Simulation summary

DFT-r2SCAN run on SrSnSiO5 (C2/c), at 600 K finished: phonon frequency below which 50% of the heat is carried for a grain size of 100 nm = 107 cm⁻¹, phonon frequency below which 90% of the heat is carried for a grain size of 100 nm = 453 cm⁻¹
r²SCAN+rVV10 run on Ge1 S3 Se1 Zr1 (Cmc2_1, orthorhombic), evaluated at temperature T = 300 K finished: phonon frequency below which 50% of the heat is carried for a grain size of 100 nm = 74 cm⁻¹, phonon frequency below which 90% of the heat is carried for a grain size of 100 nm = 158 cm⁻¹
r²SCAN+rVV10 run on Ga2 Mg1 Te4 (P-42m, tetragonal), evaluated at temperature T = 300 K finished: phonon frequency below which 50% of the heat is carried for a grain size of 100 nm = 43 cm⁻¹, phonon frequency below which 90% of the heat is carried for a grain size of 100 nm = 89 cm⁻¹
r²SCAN+rVV10 run on Pt1 Rb2 S2 (Immm, orthorhombic), evaluated at temperature T = 300 K finished: phonon frequency below which 50% of the heat is carried for a grain size of 100 nm = 58 cm⁻¹, phonon frequency below which 90% of the heat is carried for a grain size of 100 nm = 148 cm⁻¹
r²SCAN+U run on Ba1 Li2 Mn1 O8 V2 (P-3, trigonal), evaluated at temperature T = 300 K finished: phonon frequency below which 50% of the heat is carried for a grain size of 100 nm = 72 cm⁻¹, phonon frequency below which 90% of the heat is carried for a grain size of 100 nm = 312 cm⁻¹
DFT-r2SCAN run on O8 Sn1 W2 (P2/c, monoclinic), evaluated at temperature T = 600 K finished: phonon frequency below which 50% of the heat is carried for a grain size of 100 nm = 63 cm⁻¹, phonon frequency below which 90% of the heat is carried for a grain size of 100 nm = 274 cm⁻¹
r²SCAN+U run on Co1 O6 Sb2 (P-31m, trigonal), evaluated at temperature T = 300 K finished: phonon frequency below which 50% of the heat is carried for a grain size of 100 nm = 102 cm⁻¹, phonon frequency below which 90% of the heat is carried for a grain size of 100 nm = 315 cm⁻¹
r²SCAN+rVV10 run on As4 K8 Ti1 (Fd-3m, cubic), evaluated at temperature T = 300 K finished: phonon frequency below which 50% of the heat is carried for a grain size of 100 nm = 36 cm⁻¹, phonon frequency below which 90% of the heat is carried for a grain size of 100 nm = 105 cm⁻¹
DFT-r2SCAN run on Cu3(CO3)2(OH)2 (P2_1/c, monoclinic), evaluated at temperature T = 300 K finished: phonon frequency below which 50% of the heat is carried for a grain size of 100 nm = 57 cm⁻¹, phonon frequency below which 90% of the heat is carried for a grain size of 100 nm = 149 cm⁻¹
r²SCAN+U run on Cu1 Ni1 O12 V4 (C2, monoclinic), evaluated at temperature T = 300 K finished: phonon frequency below which 50% of the heat is carried for a grain size of 100 nm = 68 cm⁻¹, phonon frequency below which 90% of the heat is carried for a grain size of 100 nm = 411 cm⁻¹
DFT-r2SCAN run on 4H-AlN (P6_3mc, hexagonal), evaluated at temperature T = 300 K finished: phonon frequency below which 50% of the heat is carried for a grain size of 100 nm = 279 cm⁻¹, phonon frequency below which 90% of the heat is carried for a grain size of 100 nm = 469 cm⁻¹
r²SCAN+rVV10 run on As2 Hg2 K1 Rb1 (P-3m1, trigonal), evaluated at temperature T = 300 K finished: phonon frequency below which 50% of the heat is carried for a grain size of 100 nm = 43 cm⁻¹, phonon frequency below which 90% of the heat is carried for a grain size of 100 nm = 173 cm⁻¹
r²SCAN+rVV10 run on Ag2CdSnTe4 (I-42m), at 300 K finished: phonon frequency below which 50% of the heat is carried for a grain size of 100 nm = 30 cm⁻¹, phonon frequency below which 90% of the heat is carried for a grain size of 100 nm = 81 cm⁻¹
r²SCAN+rVV10 run on Cd1 Cs1 Se3 Sm1 (Cmcm, orthorhombic), evaluated at temperature T = 300 K finished: phonon frequency below which 50% of the heat is carried for a grain size of 100 nm = 44 cm⁻¹, phonon frequency below which 90% of the heat is carried for a grain size of 100 nm = 130 cm⁻¹
r²SCAN+rVV10 run on Cd1 Sb4 Sn2 Zn1 (I-4, tetragonal), evaluated at temperature T = 300 K finished: phonon frequency below which 50% of the heat is carried for a grain size of 100 nm = 42 cm⁻¹, phonon frequency below which 90% of the heat is carried for a grain size of 100 nm = 96 cm⁻¹
DFT-r2SCAN run on Cu3VSe2S2 (Cmm2), at 300 K finished: phonon frequency below which 50% of the heat is carried for a grain size of 100 nm = 52 cm⁻¹, phonon frequency below which 90% of the heat is carried for a grain size of 100 nm = 83 cm⁻¹
r²SCAN+U run on O2 V1 (Pbca, orthorhombic), evaluated at temperature T = 600 K (remark: These force constants put the top of the spectrum at 813 cm⁻¹, where frozen waves give 856, so the fit is doubtful) finished: phonon frequency below which 50% of the heat is carried for a grain size of 100 nm = 123 cm⁻¹, phonon frequency below which 90% of the heat is carried for a grain size of 100 nm = 301 cm⁻¹
r²SCAN+rVV10 run on Ba1 S4 Sm2 (Pnma, orthorhombic), evaluated at temperature T = 600 K finished: phonon frequency below which 50% of the heat is carried for a grain size of 100 nm = 50 cm⁻¹, phonon frequency below which 90% of the heat is carried for a grain size of 100 nm = 106 cm⁻¹
DFT-r2SCAN run on Bi1 Ge1 O6 Sb1 (P312, trigonal), evaluated at temperature T = 600 K finished: phonon frequency below which 50% of the heat is carried for a grain size of 100 nm = 98 cm⁻¹, phonon frequency below which 90% of the heat is carried for a grain size of 100 nm = 434 cm⁻¹
r²SCAN+U run on Ni1 O6 Pb1 Sr3 (R-3c, rhombohedral), evaluated at temperature T = 300 K finished: phonon frequency below which 50% of the heat is carried for a grain size of 100 nm = 69 cm⁻¹, phonon frequency below which 90% of the heat is carried for a grain size of 100 nm = 209 cm⁻¹
DFT-r2SCAN run on Cu2 K1 O4 Y1 (P4/mmm, tetragonal), evaluated at temperature T = 600 K finished: phonon frequency below which 50% of the heat is carried for a grain size of 100 nm = 116 cm⁻¹, phonon frequency below which 90% of the heat is carried for a grain size of 100 nm = 348 cm⁻¹
DFT-r2SCAN run on Ca2 N3 Nb1 (Cmc2_1, orthorhombic), evaluated at temperature T = 300 K finished: phonon frequency below which 50% of the heat is carried for a grain size of 100 nm = 107 cm⁻¹, phonon frequency below which 90% of the heat is carried for a grain size of 100 nm = 226 cm⁻¹
r²SCAN+U run on Sr6CoRu2O12 (C2/m), at 600 K finished: phonon frequency below which 50% of the heat is carried for a grain size of 100 nm = 62 cm⁻¹, phonon frequency below which 90% of the heat is carried for a grain size of 100 nm = 508 cm⁻¹
DFT-r2SCAN run on Ba1 O5 Sr2 Ti1 (Immm, orthorhombic), evaluated at temperature T = 300 K finished: phonon frequency below which 50% of the heat is carried for a grain size of 100 nm = 105 cm⁻¹, phonon frequency below which 90% of the heat is carried for a grain size of 100 nm = 341 cm⁻¹
DFT-r2SCAN run on Ho2Be2SiO7 (P-421m), at 300 K finished: phonon frequency below which 50% of the heat is carried for a grain size of 100 nm = 75 cm⁻¹, phonon frequency below which 90% of the heat is carried for a grain size of 100 nm = 364 cm⁻¹
DFT-r2SCAN run on Cd2 Cu1 O8 P2 (P-1, triclinic), evaluated at temperature T = 300 K finished: phonon frequency below which 50% of the heat is carried for a grain size of 100 nm = 60 cm⁻¹, phonon frequency below which 90% of the heat is carried for a grain size of 100 nm = 189 cm⁻¹
DFT-r2SCAN run on Al1 Ge1 H1 Sr1 (P3m1, trigonal), evaluated at temperature T = 300 K finished: phonon frequency below which 50% of the heat is carried for a grain size of 100 nm = 83 cm⁻¹, phonon frequency below which 90% of the heat is carried for a grain size of 100 nm = 141 cm⁻¹
r²SCAN+U run on Ga1 Mo1 O4 (I4_1md, tetragonal), evaluated at temperature T = 300 K finished: phonon frequency below which 50% of the heat is carried for a grain size of 100 nm = 115 cm⁻¹, phonon frequency below which 90% of the heat is carried for a grain size of 100 nm = 283 cm⁻¹
DFT-r2SCAN run on RhTaO4 (I41md), at 600 K finished: phonon frequency below which 50% of the heat is carried for a grain size of 100 nm = 107 cm⁻¹, phonon frequency below which 90% of the heat is carried for a grain size of 100 nm = 269 cm⁻¹
DFT-r2SCAN run on Be2 Cr1 (P6_3/mmc, hexagonal), evaluated at temperature T = 300 K finished: phonon frequency below which 50% of the heat is carried for a grain size of 100 nm = 173 cm⁻¹, phonon frequency below which 90% of the heat is carried for a grain size of 100 nm = 474 cm⁻¹
DFT-r2SCAN run on Mo1 O3 (Pc, monoclinic), evaluated at temperature T = 600 K finished: phonon frequency below which 50% of the heat is carried for a grain size of 100 nm = 92 cm⁻¹, phonon frequency below which 90% of the heat is carried for a grain size of 100 nm = 381 cm⁻¹
DFT-r2SCAN run on As1 O3 Y1 (R3m, rhombohedral), evaluated at temperature T = 300 K finished: phonon frequency below which 50% of the heat is carried for a grain size of 100 nm = 66 cm⁻¹, phonon frequency below which 90% of the heat is carried for a grain size of 100 nm = 126 cm⁻¹